DFT results

rock-salt titanium nitride in Fm$\bar{3}$m, +1% biaxial strain in (110), no Poisson relaxation; PBE; density of states N(E) averaged over approximately E$_F$ ± 0.2 eV 0.444 states/eV per atom; average band velocity magnitude at E$_F$ 6.731 10⁵ m/s; directionally averaged bare plasma frequency 7.468 eV; mean ρ$_0$ × λ over crystal directions 6.201 10⁻¹⁶ Ω m²; E$_{strained}$ − E$_{unstrained}$ 3.648 meV atom⁻¹; average in-plane stress (σ$_{xx}$ + σ$_{yy}$)/2 (tensile > 0) 6.455 GPa [experiment: unstrained TiN (Fm-3m): plasma energy = 7 eV]
alpha-tantalum hemicarbide in P$\bar{3}$m1, -1.2% equibiaxial strain in (0001); RPBE; density of states N(E) averaged over approximately E$_F$ ± 0.2 eV 0.235 states/eV per atom; E$_{strained}$ − E$_{unstrained}$ 7.243 meV atom⁻¹; average in-plane stress (σ$_{xx}$ + σ$_{yy}$)/2 (tensile > 0) -6.737 GPa
IrO2 in P42/mnm, -1.5% biaxial strain in the (100) plane; r2SCAN; density of states N(E) averaged over approximately E$_F$ ± 0.2 eV 0.473 states/eV per atom; directionally averaged bare plasma frequency 3.947 eV; mean ρ$_0$ × λ over crystal directions 11.84 10⁻¹⁶ Ω m²; E$_{strained}$ − E$_{unstrained}$ 5.286 meV atom⁻¹; average in-plane stress (σ$_{xx}$ + σ$_{yy}$)/2 (tensile > 0) -5.324 GPa
cubic hafnium dichloride in Fm$\bar{3}$m; LDA; density of states N(E) averaged over approximately E$_F$ ± 0.2 eV 1.268 states/eV per atom; average band velocity magnitude at E$_F$ 2.073 10⁵ m/s; directionally averaged bare plasma frequency 3.097 eV; mean ρ$_0$ × λ over crystal directions 12.01 10⁻¹⁶ Ω m²
NaCl-type lanthanum arsenide; PBEsol (remark: doubtful); density of states N(E) averaged over approximately E$_F$ ± 0.2 eV 0.113 states/eV per atom
tetragonal dizirconium silicide in I4/mcm; PBEsol; density of states N(E) averaged over approximately E$_F$ ± 0.2 eV 0.506 states/eV per atom; directionally averaged bare plasma frequency 3.520 eV; in-plane Drude plasma frequency 2.844 eV; Drude plasma energy ħω_p along the c axis 4.583 eV; mean ρ$_0$ × λ over crystal directions 19.06 10⁻¹⁶ Ω m²; ab-plane ρ × λ 26.39 10⁻¹⁶ Ω m²
AlB2-type hafnium diboride, -2.4% [0001] uniaxial strain, lateral dimensions fixed; LDA (VWN); density of states N(E) averaged over approximately E$_F$ ± 0.2 eV 0.105 states/eV per atom
WMoN in R3m, on the lattice of TaMoN; LDA; density of states N(E) averaged over approximately E$_F$ ± 0.2 eV 0.571 states/eV per atom; average band velocity magnitude at E$_F$ 4.010 10⁵ m/s